Simulation summary

crystal; symmetry; system; method; remark; result
CdTeMoO6; P-421m, no. 113; ε_biax = +1.2% in the (001) plane; rev-vdW-DF2; -; "hole mass (harmonic mean over directions) 1.808 m_e; energy relative to the unstrained cell 1.831 meV/atom; mean in-plane stress, positive in tension 1.959 GPa"
BaSnTe2; R-3m, no. 166; -; LDA; doubtful; hole mass (harmonic mean over directions) 0.332 m_e
VReS4; -; freestanding sheet, under an in-plane biaxial strain of -1%; PBEsol; doubtful; hole mass (harmonic mean over directions) 1.561 m_e
HfTiO4; Pmc21, no. 26; ε_biax = +0.75% in the (100) plane; r2SCAN; -; "hole mass (harmonic mean over directions) 3.506 m_e; energy relative to the unstrained cell 0.915 meV/atom; mean in-plane stress, positive in tension 1.100 GPa"
Ta3VN4O4; Cm, no. 8; -; r2SCAN; doubtful; hole mass (harmonic mean over directions) 1.391 m_e
BaSc2HfO6; P4/mmm, no. 123; -; PBE; doubtful; hole mass (harmonic mean over directions) 1.068 m_e
Pb3ZrTi2O9; P4/mmm, no. 123; -; PBEsol; -; hole mass (harmonic mean over directions) 0.416 m_e
Al2Ga6Te3Se3S2; Pm, no. 6; -; r2SCAN+D3(BJ); -; hole mass (harmonic mean over directions) 0.379 m_e
Ba2ScNbO6; Pmm2, no. 25; ε_biax = +1.2% in the (010) plane; rev-vdW-DF2; -; hole mass (harmonic mean over directions) 1.754 m_e
InMnF3; R3m, no. 160; -; PBEsol; doubtful; hole mass (harmonic mean over directions) 1.342 m_e
BaSrTi2O6; Pm; +2.4% biaxial strain in the (100) plane, other dimensions held; PBEsol; doubtful; hole mass (harmonic mean over directions) 1.258 m_e
karrooite (MgTi2O5); Cmcm; -2% biaxial strain in the (100) plane; SCAN; doubtful; hole mass (harmonic mean over directions) 1.010 m_e
vacancy-ordered double perovskite Cs2TeCl6; Fm-3m; -2% biaxial strain in the (001) plane; LDA; doubtful; hole mass (harmonic mean over directions) 1.906 m_e
SnSi4C5; P3m1, no. 156; uniaxial [11-20] strain of +1.5%; rSCAN; -; hole mass (harmonic mean over directions) 0.605 m_e
YIn2N3; Immm, no. 71; -; LDA; doubtful: the gap is so narrow that the bands may be inverted; hole mass (harmonic mean over directions) 0.452 m_e
SiO2; C2/c, no. 15; -2.25% uniaxial deformation along [100], cell otherwise fixed; r2SCAN; doubtful; hole mass (harmonic mean over directions) 3.239 m_e
anti-CdCl2-type Cs2O; -; ε_biax = -3.6% in the (0001) plane; PBE; doubtful; hole mass (harmonic mean over directions) 2.479 m_e
Sc3In3AlN7; Cm, no. 8; ε_biax = +3% in the (001) plane; r2SCAN; doubtful; "hole mass (harmonic mean over directions) 0.808 m_e; energy relative to the unstrained cell 26.46 meV/atom"
defect chalcopyrite HgGa2Se4; I-4; -1.5% uniaxial strain along [001]; PBEsol; -; "hole mass (harmonic mean over directions) 0.211 m_e; energy relative to the unstrained cell 0.553 meV/atom; uniaxial stress, positive in tension -0.435 GPa"
SrCaHf2O6; P4/mmm; -; PBEsol+U; doubtful; hole mass (harmonic mean over directions) 1.232 m_e
α-Cs3Sb2Cl9; P321, no. 150; -; LAK; -; hole mass (harmonic mean over directions) 0.828 m_e
WMo3S8; Imm2, no. 44; ε_biax = +1.2% in the (010) plane; PBE+D3(BJ); -; "hole mass (harmonic mean over directions) 0.648 m_e; energy relative to the unstrained cell 4.281 meV/atom; mean in-plane stress, positive in tension 3.377 GPa"
AlPO4; I-4, no. 82; -; PBEsol; -; hole mass (harmonic mean over directions) 3.889 m_e
InAlGaN3; Cm, no. 8; -; PBEsol+D3; doubtful; hole mass (harmonic mean over directions) 0.432 m_e